Compound; Symmetry; Case; Method; Remark; Result
Pt4Zn3Al; I4/mmm; -; r2SCAN; -; energy of formation -0.76 eV per atom
Ba2Br5; Ibam; -; HSE12; -; volume 33.1 Å³ per atom
Ag5AuCu2; I4/mmm; -; MACE-MPA-0 (machine-learned potential); -; energy of formation 0.05 eV per atom
Sc2VZn; P4/mmm; on the lattice of Sc2NbZn; HISS; -; density of states within about 0.2 eV of the Fermi level 0.475 states/eV per atom
C15 NbCr2; -; +1.2% strain applied along the [110] axis; PBEsol; -; "density of states within about 0.2 eV of the Fermi level 1.159 states/eV per atom; energy relative to the unstrained cell 1.134 meV/atom; uniaxial stress, positive in tension 2.286 GPa"
TaPd2; Cmcm; -; HISS+SOC; "doubtful; without LO-TO splitting"; top optical phonon 232 cm⁻¹
ordered SnSe0.2Te0.8; R-3m; -; PBEsol; -; bulk modulus 49 GPa
As2SSe2; R-3m; -3% biaxial strain in the (0001) plane; CHGNet 0.3.0+D3(BJ) (machine-learned potential); -; "energy relative to the unstrained cell 4.286 meV/atom; mean in-plane stress, positive in tension -1.270 GPa"
ScOF; F-43m; -; r2SCAN; -; "lowest optical phonon at the zone centre (negative if imaginary) 275.8 cm⁻¹; mean lattice thermal conductivity at 300 K 8.277 W/(m K); mean lattice thermal conductivity at 300 K with a single isotope of each element 8.278 W/(m K)"
V5Ni; P2/m; -; HISS; -; density of states within about 0.2 eV of the Fermi level 0.676 states/eV per atom
VW3N4; Amm2; on the lattice of TaW3N4; HSE03+SOC; -; theoretical band gap 0.00 eV
Na2LaBiTeS3; Pm; [001] axis strained by +1%, remaining dimensions unchanged; PBEsol; -; theoretical band gap 1.79 eV